When AsH3 adsorbed on NH₂/NH-terminated amorphous Si₃N₄ (4.3 NH₂/nm², 4.3 NH/nm²) (1.16 nm² supercell) is calculated with rev-vdW-DF2//r2SCAN+rVV10 (remark: not checked against measurements; one patch of a glass that a learned potential made; the slab has a lower form), the ΔE_ads for the molecularly adsorbed state (negative = stable) is -0.33 eV.
We ran optB88-vdW//r2SCAN+rVV10 on 1-hexene adsorbed on amorphous Al₂O₃ with 7.2 OH/nm² (1.11 nm² supercell) (remark: not checked against measurements; one patch of a glass that a learned potential made; the slab has a lower form) and found that its ΔE_ads for the molecularly adsorbed state (negative = stable) is -0.90 eV.
When butanal adsorbed on bare Co(0001) surface (0.84 nm² supercell) is calculated with rev-vdW-DF2//r2SCAN+rVV10 (remark: this method missed its lab check on desorption), the ΔE_ads for the molecularly adsorbed state (negative = stable) is -1.03 eV.
We ran rev-vdW-DF2//r2SCAN+rVV10 on MoCl5 adsorbed on a full inhibitor layer of 1-hexyne (bound by BuCCH → C6H9* + ½ H2; 5.6 per nm²), less one molecule per cell, on clean (100)-oriented TiN surface (1.78 nm² supercell) (remark: not checked against measurements; the adsorbed precursor is ionized, so this holds only at about one per cell) and found that its ΔE_ads for the molecularly adsorbed state (negative = stable) is -1.29 eV.
We ran HSE06-D3(BJ)//r2SCAN+rVV10 on bis(cyclopentadienyl)ruthenium adsorbed on a full inhibitor layer of (dimethylamino)trimethylsilane (bound by SiMe3(NMe2) + H* → SiC3H9* + C2H7N; 2.8 per nm²), less one molecule per cell, on amorphous SiO₂ with 4.1 OH/nm² (1.45 nm² supercell) (remark: not checked against measurements; one patch of a glass that a learned potential made; the slab has a lower form) and found that its ΔE_ads for the molecularly adsorbed state (negative = stable) is -0.78 eV.
When tetrakis(dimethylamido)hafnium adsorbed on a full inhibitor layer of CF3COOH (bound by CF3COOH → C2OF3* + O* + ½ H2; 3.4 per nm²) on bare W(110) (1.48 nm² cell) is calculated with rev-vdW-DF2//r2SCAN+rVV10 (remark: not checked against measurements; the adsorbed precursor is ionized, so this holds only at about one per cell), the ΔE_ads for the molecularly adsorbed state (negative = stable) is -1.10 eV.
We ran rev-vdW-DF2//r2SCAN+rVV10 on RuO4 adsorbed on a full inhibitor layer of butanoic acid (bound by nPrCOOH → C4H7O2* + ½ H2; 6.1 per nm²), less one molecule per cell, on bare Cu(111) (1.48 nm² cell) (remark: not checked against measurements; it binds more strongly between the inhibitors; the adsorbed precursor is ionized, so this holds only at about one per cell) and found that its ΔE_ads for the molecularly adsorbed state (negative = stable) is -0.63 eV.
We ran rev-vdW-DF2//r2SCAN+rVV10 on CF3COOH adsorbed on bare Mo(110) surface (1.12 nm² supercell) (remark: this method missed its lab check on desorption) and found that its ΔE_ads for the molecularly adsorbed state (negative = stable) is -2.10 eV.
We ran ωB97M-V//r2SCAN+rVV10 on butylphosphonic acid adsorbed on amorphous HfO2 with 6.7 OH per nm² (1.19 nm² cell) (remark: not checked against measurements; one patch of a glass that a learned potential made) and found that its ΔE_ads for the molecularly adsorbed state (negative = stable) is -2.15 eV.
We ran optB88-vdW//r2SCAN+rVV10 on butanethiol adsorbed on H-terminated Ru(0001) with one H atom in every fcc hollow (1.01 nm² supercell) (remark: not checked against measurements) and found that its ΔE_ads for the molecularly adsorbed state (negative = stable) is -0.69 eV.
When MoO2Br2 adsorbed on AlN(0001) with 3/4 ML NH₂ and 1/4 ML NH₃ on the top-layer Al atoms (1.00 nm² supercell) is calculated with r2SCAN+rVV10 (remark: not checked against measurements; includes a surface proton's move; the polar slab has an unscreened field), the ΔE_ads for the molecularly adsorbed state (negative = stable) is -0.82 eV.
When MoCl5 adsorbed on a full inhibitor layer of bis(dimethylamino)dimethylsilane (bound by SiMe2(NMe2)2 + 2 H* → SiC4H13N* + C2H7N; 2.0 per nm²) on native oxide of tungsten, modeled as amorphous WO₃ with 4.1 OH per nm² (1.46 nm² supercell) is calculated with rev-vdW-DF2//r2SCAN+rVV10 (remark: not checked against measurements; one patch of a glass that a learned potential made; other bonds change too), the ΔE_ads for the molecularly adsorbed state (negative = stable) is -0.61 eV.
We ran r2SCAN+rVV10 on H2 adsorbed on pristine NiSi(010) in the Pnma setting, where b is the smallest lattice parameter (1.13 nm² supercell) (remark: not checked against measurements; the slab has a lower form) and found that its ΔE_ads for the molecularly adsorbed state (negative = stable) is -0.33 eV.
We ran r2SCAN+rVV10 on tetrakis(dimethylamido)hafnium adsorbed on a full inhibitor layer of ethanol (bound by EtOH + OH* → C2H5O* + H2O; 4.1 per nm²), less one molecule per cell, on amorphous TiO₂ with 4.1 OH/nm² (1.46 nm² supercell) (remark: not checked against measurements; one patch of a glass that a learned potential made) and found that its ΔE_ads for the molecularly adsorbed state (negative = stable) is -1.78 eV.
When HfI4 adsorbed on amorphous MoO3 with 4.1 OH per nm² (a model of molybdenum's native oxide) (1.46 nm² cell) is calculated with HSE06-D3(BJ)//r2SCAN+rVV10 (remark: not checked against measurements; includes a rearrangement of the surface; one patch of a glass that a learned potential made), the ΔE_ads for the molecularly adsorbed state (negative = stable) is -1.45 eV.
When H2O adsorbed on a full inhibitor layer of butanethiol (bound by BuSH + OH* → C4H9S* + H2O; 5.6 per nm²) on Cu₂O(100) with 5.6 bridging OH/nm² (model of native copper oxide) (1.43 nm² supercell) is calculated with optB88-vdW//r2SCAN+rVV10 (remark: r2SCAN+rVV10 missed its lab check on layers' densities and losses), the ΔE_ads for the molecularly adsorbed state (negative = stable) is -0.16 eV.